Computed values

## MgCuSi (space group No. 157), neutral point defect Mg_Si (next to 3 Cu and 6 Mg), supercell of 27 atoms
GGA-PBEsol results
near-Fermi-level density of states (DOS, window half-width ≈ 0.4 eV): 0.350 states/eV per atom

## YbCu2Si2 (space group I4/mmm), (100) surface, 3.9 Å film
GGA-PBEsol results
remark: doubtful
near-Fermi-level density of states (DOS, window half-width ≈ 0.2 eV): 1.712 states/eV per atom

## galena (PbS), point defect N_S, 1-in-16 replacement
GGA-PBEsol results
remark: doubtful
ΔE_sub: 3.4 eV

## K2BaCd2Te4 (space group C2/m), (010) surface, 6.9 Å film
HISS results
calculated bandgap: 0.7 eV